Calculated properties

## LiZnP, (110)-oriented film, approx. thickness 14 Å, In instead of the outermost Li
PW91 results
electron affinity: 3.1 eV

## zinc-blende TiC (110), t$_{film}$ = 5.0 Å
DFT (r2SCAN) results
remark: doubtful: the k-points may have missed a band edge, or a crossing of bands
electron affinity: 3.4 eV

## In4TeSeS2 (Pm), sheet, 2 layers
r²SCAN+D3(BJ) results
remark: doubtful
electron affinity: 4.8 eV

## 3R-WS$_{2}$, freestanding sheet, layer count 2
r²SCAN+rVV10 results
remark: doubtful
electron affinity: 3.9 eV

## γ-GaSe (R3m), freestanding sheet, layer count 3
PBE+D3(BJ) results
electron affinity: 4.0 eV
measured: GaSe (phase not stated): electron affinity 3.35 eV

## Ga$_{3}$As$_{2}$Sb (11-20) (P3m1), t$_{film}$ = 8.3 Å
HSEsol results
electron affinity: 3.9 eV

## HgZnTe2 (R3m), (11-20) surface, 4.4 Å film
DFT (r2SCAN) results
electron affinity: 3.5 eV

## 2H-Si (11-20), H-terminated 7.6 Å slab
DFT (PBEsol) results
electron affinity: 3.3 eV

## LiCa$_{4}$GaAs$_{4}$ (010) (Cm), t$_{film}$ = 4.2 Å
PBE+D3(BJ) results
electron affinity: 3.4 eV

## In$_{2}$GaAs$_{3}$ (11-20) (P3m1), t$_{film}$ = 6.4 Å
r²SCAN+D3(BJ) results
electron affinity: 4.5 eV

## CuInSSe (010) (Cc), t$_{film}$ = 8.1 Å
revPBE+D3(BJ) results
electron affinity: 4.0 eV

## SnPb3O4 (I4mm), sheet, 1 layer
HSE06@PBE results
remark: doubtful
electron affinity: 1.7 eV

## tetragonal SrHfO$_{3}$ (100), t$_{film}$ = 11.4 Å
DFT (PBE) results
electron affinity: 2.1 eV

## ordered GaP$_{0.4}$As$_{0.4}$Sb$_{0.2}$ (100) (I-4m2), t$_{film}$ = 8.0 Å
DFT (PBE) results
electron affinity: 4.0 eV

## C (Fd-3m), (110) surface, 12.6 Å film, hydrogen-capped
rSCAN results
electron affinity: 0.7 eV

## YTaO$_{4}$ (010) (P2$_{1}$/c), t$_{film}$ = 4.9 Å
HSE06@PBE results
electron affinity: 2.8 eV